hydroxylated monoclinic HfO2(-111), with 2.3 terminal OH and 2.3 bridging OH per nm², reaction O-H* + Ir(acac)3 → O-Ir(acac)2* + Hacac (first ligand exchange), 1.31 nm² cell by r²SCAN+rVV10 (remark: this method missed its lab check on barriers; a structure isn't fully relaxed; crowded by its periodic images) → transition-state energy (relative to the separated reactants) 0.37 eV
clean W(110), reaction Hf(MeCp)2Me(OMe) → C14H19HfO* + H* (by C-H scission; Hf(MeCp)2Me(OMe) = methoxo(methyl)bis(methylcyclopentadienyl)hafnium) at a full inhibitor layer of butanal (bound by butanal → C4H7O* + ½ H2; 4.0 per nm²), less one molecule per cell,, 10 Pa gas pressure, 1.48 nm² cell by transition-state theory on rev-vdW-DF2//r²SCAN+rVV10 (remark: not checked against measurements; with estimated vibrations) → Arrhenius activation energy of the reaction from the adsorbed state (250 °C) 0.99 eV, log10 of the rate constant of the reaction from the adsorbed state in s⁻¹ (250 °C) 1.1, log10 of the reverse rate constant in s⁻¹ (250 °C) 7.6, log10 of the reaction probability per collision (250 °C) -9.6
Si₂₇C₁₈O₄₅H₅₄ model of organosilicate glass (SiCOH) with a methyl-to-silicon ratio of 2:3, one HF molecule by transition-state theory on r²SCAN on r²SCAN+rVV10 geometries (remark: not checked against measurements; the glass is a bond-switching model; uncertain by an order of magnitude or more; a real film may be far more permeable; in some cells what the saddle joins is unconfirmed, or a lower path may be missing, or the top is approximate, as no saddle converged, or the gas only turns or shifts at the saddle, or one of the path's saddles is unconfirmed, so the barrier may be too low) → log10 of the permeability in mol/(m s Pa) (dilute gas, 200 °C, median over 5 cells) -12.5, log10 of the permeability in mol/(m s Pa) (dilute gas, 400 °C, median over 5 cells) -12.6
the gas-phase reaction Al(CH3CH(CH3)O)(CH3)2 + Si(NH2)4 → Al(CH3CH(CH3)O)(CH3)(NH2) + Si(CH3)(NH2)3, second reactant: a molecular model of an amino group; surface modeled: silicon nitride by ωB97M-V//ωB97X-D3(BJ) (remark: not checked against measurements; another of the model's groups binds in the highest saddle, which may lie too low) → activation enthalpy at 298 K (from separated reactants, singlet path) 27.3 kJ/mol